| Formula | Symmetry | Theory | Result |
|---|---|---|---|
| PdTeBrCl | P-1, no. 2 | r²SCAN+rVV10 | mean Bader basin volume (Pd) 18.3 Å³; mean Bader basin volume (Te) 24.7 Å³; mean Bader basin volume (Br) 29.5 Å³; mean Bader basin volume (Cl) 29.4 Å³ |
| BaMg2RhIn | P4/mmm, no. 123 | r2SCAN | mean Bader basin volume (Ba) 31.2 Å³; mean Bader basin volume (Mg) 11.7 Å³; mean Bader basin volume (Rh) 48.0 Å³; mean Bader basin volume (In) 32.2 Å³ |
| La3CdAlS7 | P63, no. 173 | r2SCAN | mean Bader basin volume (La) 21.0 Å³; mean Bader basin volume (Cd) 15.3 Å³; mean Bader basin volume (Al) 5.0 Å³; mean Bader basin volume (S) 28.5 Å³ |
| SrHgGeS4 | Ama2, no. 40 | r²SCAN+rVV10 | mean Bader basin volume (Sr) 19.2 Å³; mean Bader basin volume (Hg) 23.5 Å³; mean Bader basin volume (Ge) 12.4 Å³; mean Bader basin volume (S) 28.8 Å³ |
| GaSI | Pca21 | r²SCAN+rVV10 | mean Bader basin volume (Ga) 13.2 Å³; mean Bader basin volume (S) 28.5 Å³; mean Bader basin volume (I) 49.2 Å³ |
| ZrV2F8 | C2/m | r²SCAN+U | mean Bader basin volume (Zr) 9.9 Å³; mean Bader basin volume (V) 10.6 Å³; mean Bader basin volume (F) 14.3 Å³ |
| Na3Nd2YTe6 | C2/m, no. 12 | r²SCAN+rVV10 | mean Bader basin volume (Na) 10.1 Å³; mean Bader basin volume (Nd) 21.2 Å³; mean Bader basin volume (Y) 16.6 Å³; mean Bader basin volume (Te) 49.6 Å³ |
| LuB12H12 | C2/c | r2SCAN | mean Bader basin volume (Lu) 18.6 Å³; mean Bader basin volume (B) 6.7 Å³; mean Bader basin volume (H) 10.6 Å³ |
| ordered MgHf0.5Zr0.5 | P21/m, no. 11 | r2SCAN | mean Bader basin volume (Mg) 17.6 Å³; mean Bader basin volume (Hf) 32.6 Å³; mean Bader basin volume (Zr) 24.9 Å³ |
| TiTa4Ir5 | P4/mmm, no. 123 | r2SCAN | mean Bader basin volume (Ti) 8.5 Å³; mean Bader basin volume (Ta) 12.9 Å³; mean Bader basin volume (Ir) 19.2 Å³ |
| BaZn2Ga | R-3m, no. 166 | r2SCAN | mean Bader basin volume (Ba) 30.9 Å³; mean Bader basin volume (Zn) 21.6 Å³; mean Bader basin volume (Ga) 24.3 Å³ |
| Cs2Cu2NbTe4 | C222, no. 21 | r²SCAN+rVV10 | mean Bader basin volume (Cs) 36.9 Å³; mean Bader basin volume (Cu) 16.6 Å³; mean Bader basin volume (Nb) 18.0 Å³; mean Bader basin volume (Te) 41.0 Å³ |
| KBaYB6O12 | R3, no. 146 | r2SCAN | mean Bader basin volume (K) 20.1 Å³; mean Bader basin volume (Ba) 24.9 Å³; mean Bader basin volume (Y) 12.5 Å³; mean Bader basin volume (B) 1.6 Å³; mean Bader basin volume (O) 16.3 Å³ |
| chalcopyrite CuInSe2 | I-42d | r2SCAN | mean Bader basin volume (Cu) 15.6 Å³; mean Bader basin volume (In) 21.3 Å³; mean Bader basin volume (Se) 30.7 Å³ |
| Ca2Au3Al5 | Cmc21, no. 36 | r2SCAN | mean Bader basin volume (Ca) 13.1 Å³; mean Bader basin volume (Au) 35.4 Å³; mean Bader basin volume (Al) 12.0 Å³ |
| La2Pt | C2/m | r2SCAN | mean Bader basin volume (La) 30.1 Å³; mean Bader basin volume (Pt) 32.2 Å³ |
| Ta3SBr6Cl | P3m1, no. 156 | r²SCAN+rVV10 | mean Bader basin volume (Ta) 13.9 Å³; mean Bader basin volume (S) 24.3 Å³; mean Bader basin volume (Br) 29.8 Å³; mean Bader basin volume (Cl) 26.0 Å³ |
| ordered AgTe0.5Se0.5 | P1, no. 1 | r²SCAN+rVV10 | mean Bader basin volume (Ag) 21.5 Å³; mean Bader basin volume (Te) 34.7 Å³; mean Bader basin volume (Se) 26.3 Å³ |
| ScPd5Au2 | Pbam, no. 55 | r2SCAN | mean Bader basin volume (Sc) 9.7 Å³; mean Bader basin volume (Pd) 16.2 Å³; mean Bader basin volume (Au) 18.4 Å³ |
| Rb3Pa2USe6 | C2/m | r²SCAN+rVV10 | mean Bader basin volume (Rb) 27.8 Å³; mean Bader basin volume (Pa) 22.8 Å³; mean Bader basin volume (U) 23.1 Å³; mean Bader basin volume (Se) 35.9 Å³ |
| Mg4RhPt3 | P4/mmm, no. 123 | r2SCAN | mean Bader basin volume (Mg) 5.0 Å³; mean Bader basin volume (Rh) 24.1 Å³; mean Bader basin volume (Pt) 25.8 Å³ |
| trigonal KLiSO4 | - | r2SCAN | mean Bader basin volume (K) 19.7 Å³; mean Bader basin volume (Li) 3.0 Å³; mean Bader basin volume (S) 3.5 Å³; mean Bader basin volume (O) 17.2 Å³ |
| GeN4H10F6 | P21/c, no. 14 | r²SCAN+rVV10 | mean Bader basin volume (Ge) 5.4 Å³; mean Bader basin volume (N) 11.6 Å³; mean Bader basin volume (H) 2.6 Å³; mean Bader basin volume (F) 14.1 Å³ |
| K3TlBi2Se6 | C2/m, no. 12 | r²SCAN+rVV10 | mean Bader basin volume (K) 21.6 Å³; mean Bader basin volume (Tl) 21.8 Å³; mean Bader basin volume (Bi) 23.9 Å³; mean Bader basin volume (Se) 36.6 Å³ |